Simulation summary

Q: What does HISS give for an O vacancy near the interface of monoclinic HfO2(001) on amorphous SiO2 (0.6 Å into the amorphous SiO2 from interface 1, at a site bonded to 1 Hf + 1 Si) (remark: one site in one model; a metastable level in HSE06; the same calculation in HSE06 missed its lab check)?
A: The transition level above valence band of monoclinic HfO2 (+2/+1) is 5.56 eV and the transition level above valence band of monoclinic HfO2 (+1/0) is 4.01 eV.